According to BEEF-vdW on rev-vdW-DF2 geometries, an ordered monolayer of the phosphonic acid C18H39O3P (R-PO(OH)2 → RPO3H* + ½ H2, R = octadecyl) on clean Cu(111) single-crystal surface (remark: this kind of calculation missed its lab check) has an optimal packing density among 3.64, 4.55 and 5.21 (lowest energy per molecule) of 3.64 molecules/nm².

According to r2SCAN+rVV10 on rev-vdW-DF2 geometries, an ordered monolayer of the phosphonic acid C10H6F17O3P (R-PO(OH)2 → RPO3H* + ½ H2, R = 1H,1H,2H,2H-perfluorodecyl) on clean W(110) single-crystal surface (remark: this kind of calculation missed its lab check) has an optimal packing density among 2.36, 2.83 and 3.54 (lowest energy per molecule) of 3.54 molecules/nm².

According to r2SCAN+rVV10 on rev-vdW-DF2 geometries, an ordered monolayer of the carboxylic acid C12H22O2 (R-COOH → RCOO* + H*, R = undec-10-enyl, H* on a surface anion) on clean monoclinic HfO2(-111) (remark: this kind of calculation missed its lab check) has a molecular surface concentration (2.29 or 4.58, whichever has the lower energy per molecule) of 2.29 molecules/nm².

According to rev-vdW-DF2, an ordered monolayer of the carboxylic acid C13H10O2 (R-COOH → RCOO* + H*, R = biphenyl-4-yl, H* on a surface anion) on clean (0001) facet of α-phase Al2O3 (remark: this kind of calculation missed its lab check) has an optimal packing density among 2.56, 3.41 and 5.11 (lowest energy per molecule) of 3.41 molecules/nm².